[r²SCAN] Mg2HfB6 [P6/mmm], (0001) surface: surface energy σ = 1.84 J/m2